{"formula": "Ru2MoSi", "sg": "P4/mmm, tetragonal", "xc": "r2SCAN", "reflection dip wavelength λ_dip [nm]": 440, "reflectivity at the dip [%]": 55}
{"formula": "Sr2Pt4ZnIn3", "sg": "P-4m2, tetragonal", "xc": "r2SCAN", "unscreened Drude plasma energy [eV]": 4.69, "minimum Drude plasma frequency over polarization directions [eV]": 3.34, "lowest plasmon energy ħω_pl [eV]": 10.82, "plasmonic quality factor −ε1/ε2 at 633 nm": 0.77, "solar energy absorption of an opaque layer [%]": 34, "visible light transmission (VLT) through a 10 nm film [%]": 37}
{"formula": "BaCeP2", "sg": "R-3m", "xc": "r²SCAN+rVV10 shifted to the HSE06 gap", "no(589 nm)": 3.27, "refractive index for 589 nm light polarised parallel to the c-axis": 3.49}
{"formula": "CeP2", "sg": "P2_1/c, monoclinic", "xc": "r2SCAN", "average Bader volume of Ce [Å3]": 20.2, "average Bader volume of P [Å3]": 22.6}
{"formula": "RbTbZnTe3", "sg": "Cmcm, orthorhombic", "xc": "HSE06", "remark": "4f levels left out", "theoretical min. direct gap [eV]": 2.08, "theoretical band gap with SOC [eV]": 1.81, "theoretical minimum direct band gap with spin-orbit coupling [eV]": 1.85}
{"formula": "GeNb3O6", "sg": "P6_3/mcm, hexagonal", "xc": "r2SCAN", "compression modulus [GPa]": 127}
{"formula": "olivine-type NaLuGeO4", "xc": "r2SCAN", "m*h,b [m_0]": 2.3, "hole effective mass along [001] [m_0]": 6.0, "hole effective mass along the a axis [m_0]": 11}
{"formula": "Tl2CuVS4", "sg": "Fddd", "xc": "r²SCAN+rVV10", "ΔHf [eV atom⁻¹]": -0.7}
{"formula": "SrPdAgSb2", "sg": "I-4m2, tetragonal", "xc": "r²SCAN+rVV10", "color coordinate L*": 71, "CIELAB a*": 4, "b*": -4, "CIELAB chroma C*": 6}
{"formula": "Ba2CaMg9", "sg": "R-3m, rhombohedral", "xc": "r2SCAN", "elastic constant C11 [GPa]": 40.7, "elastic constant C12 [GPa]": 18.8, "elastic constant C13 [GPa]": 17.6, "elastic constant C33 [GPa]": 50.7, "elastic constant C44 [GPa]": 11.5, "elastic constant C14 [GPa]": -1.0}
{"formula": "Au5GeBi2", "sg": "Cm, monoclinic", "xc": "r2SCAN", "maximum ρλ over the transport axes [×10⁻¹⁶ Ω m²]": 22.4}
{"formula": "C7H10AgClN2O4", "sg": "P-1, triclinic", "xc": "r²SCAN+SOC", "SOC-induced valence-band spin splitting [meV]": 0.00, "VB spin-splitting coefficient α [eV Å]": 0.00, "conduction-electron spin splitting [meV]": 0.00, "spin-splitting coefficient αCB [eV Å]": 0.00}
{"formula": "LaCeNiSe4", "sg": "P2_1/m, monoclinic", "xc": "r2SCAN", "net magnetization [μB/atom]": 0.0}
{"formula": "Cu3Mo2O8(OH)2", "sg": "P-1, triclinic", "xc": "r2SCAN", "net magnetization [μB/atom]": 0.0}
{"formula": "Hf2MnCo3", "sg": "R-3m, rhombohedral", "xc": "r2SCAN", "minimum manganese–cobalt bond distance d_min [Å]": 2.45, "minimum hafnium–cobalt bond distance d_min [Å]": 2.86}
{"formula": "Hf2Cu3Ga4", "sg": "Cmce, orthorhombic", "xc": "r2SCAN", "average Bader volume of Hf [Å3]": 15.2, "average Bader volume of Cu [Å3]": 14.1, "average Bader volume of Ga [Å3]": 15.8}
{"formula": "Cs5UO6", "sg": "C2/m, monoclinic", "xc": "HSE06", "max. abs. magnetic moment per O atom (within atomic spheres) [μB]": 0.15}
{"formula": "ScAl7N8", "sg": "Cm, monoclinic", "xc": "r2SCAN", "r2SCAN band gap without spin-orbit coupling [eV]": 4.65}
{"formula": "Pd3Zn4", "sg": "Immm, orthorhombic", "xc": "r2SCAN", "compression modulus [GPa]": 150}
{"formula": "Sc5CAs2", "sg": "Pbam, orthorhombic", "xc": "r2SCAN", "volume-normalized absorption cross section of a small nanosphere in water (400–700 nm) [μm²/μm³]": 13, "volume-normalized absorption cross section of a small nanosphere in water (700–1350 nm) [μm²/μm³]": 9.0}
{"formula": "PdH2S4O14", "sg": "P2_1/c, monoclinic", "xc": "r²SCAN+rVV10", "μ_0M_s [T]": 0.092}
{"formula": "YZnAsO", "sg": "R-3m", "xc": "r²SCAN shifted to the HSE06 gap", "static index of refraction (electronic only)": 2.87, "ε_inf": 8.22, "real refractive index (589 nm)": 3.16, "Δn(λ → ∞)": 0.066, "birefringence at 589 nm": 0.057, "direct absorption edge (α = 1 μm⁻¹) [eV]": 2.59}
{"formula": "rock-salt LuS", "sg": "Fm-3m", "xc": "r2SCAN", "Re(ε) at 633 nm": -9.1, "optical dielectric constant (imaginary part, 633 nm)": 2.2}
{"formula": "TiCr2Al5", "sg": "I4/mmm, tetragonal", "xc": "r2SCAN", "elastic constant C11 [GPa]": 201, "elastic constant C12 [GPa]": 42.8, "elastic constant C13 [GPa]": 82.9, "elastic constant C33 [GPa]": 154, "elastic constant C44 [GPa]": 112, "elastic constant C66 [GPa]": 82.7}
{"formula": "RbKS2", "sg": "P-62m, hexagonal", "xc": "HSE06", "theoretical band gap [eV]": 2.6}
{"formula": "RbGdW2O8", "sg": "C2/c, monoclinic", "xc": "HSE06", "theoretical min. direct gap [eV]": 5.20, "theoretical band gap with SOC [eV]": 5.17}
{"formula": "Y2ZnS4", "sg": "Pnma, orthorhombic", "xc": "r2SCAN", "electron effective mass along b [m_0]": 0.38, "electron effective mass along the a axis [m_0]": 1.2, "c-axis electron effective mass [m_0]": 2.1}
{"formula": "La2MgCo", "sg": "C2/m, monoclinic", "xc": "r2SCAN", "imaginary part of the interband dielectric function at 0.5 eV": 84, "imaginary part of the interband dielectric function at 0.75 eV": 49, "imaginary part of the interband dielectric function at 1 eV": 36, "imaginary part of the interband dielectric function at 1.25 eV": 28, "imaginary part of the interband dielectric function at 1.5 eV": 23, "imaginary part of the interband dielectric function at 2 eV": 17}
{"formula": "CsPt2Se3", "sg": "R-3m, rhombohedral", "xc": "r²SCAN+rVV10", "compression modulus [GPa]": 33}
{"formula": "Cs2AgGdBr6", "sg": "Fm-3m, cubic", "xc": "r²SCAN+rVV10", "effective DOS Nv (T = 300 K) [per cm³]": 2.5e+20, "energy offset ΔE to the next same-spin valence band [eV]": 0.00, "absolute energy difference between the majority- and minority-spin VBMs [eV]": 0.05}
{"formula": "CaMg3GeN4", "sg": "I41/a", "xc": "r2SCAN", "G-modulus [GPa]": 63.1, "elastic modulus (E) [GPa]": 160, "lateral contraction ratio ν": 0.27, "volumetric mass density [g/cm³]": 3.52, "modulus of hydrostatic compression [GPa]": 116, "elastic anisotropy index Aᵁ": 0.25}
{"formula": "La2Ir2Au", "sg": "Immm, orthorhombic", "xc": "r2SCAN", "unscreened Drude plasma energy [eV]": 3.73, "minimum Drude plasma frequency over polarization directions [eV]": 3.37, "lowest plasmon energy ħω_pl [eV]": 12.69, "solar energy absorption of an opaque layer [%]": 48, "visible light transmission (VLT) through a 10 nm film [%]": 28, "width of the energy range where the principal components of Re ε differ in sign [eV]": 0.00}